Simulation summary

Compound	Symmetry	Case	Functional	E_bind for (Al_Hf-Hᵢ)• from Al_Hf× + Hᵢ• (> 0 is attractive) [eV]	E_bind for (Al_Hf-Hᵢ)× from Al_Hf′ + Hᵢ• (> 0 is attractive) [eV]	E_bind for (Al_Hf-Hᵢ)′′ from Al_Hf′ + Hᵢ′ (> 0 is attractive) [eV]
monoclinic hafnium dioxide	#14	nearest-neighbor Al_Hf–Hᵢ pair	HSE06	0.42	0.79	0.03